Computed values

We ran DFT (r2SCAN) on V_O defect in amorphous In-Ga oxide, In/Ga = 1/2 (180-atom cell, configuration 3) (remark: a learned potential made the glass; not checked against measurements; the RPA puts such levels lower in energy) and found that its energy separation E_C − E_T for the +2/0 transition between the lowest-energy sites of the two charge states is -0.34 eV.